Simulation summary

Task: estimate the HSEsol result for a neutral Ru vacancy defect (Vac_Ru) in CuRu4Ti5 in P4/m (30-atom simulation cell).
Answer: density of states within about 0.4 eV of the Fermi level 0.473 states/eV per atom

Task: estimate the BEEF-vdW result for Ti at the Zr position (Ti_Zr) in TaZrC2 in R-3m (substitution level 1/8).
Answer: density of states within about 0.4 eV of the Fermi level 0.274 states/eV per atom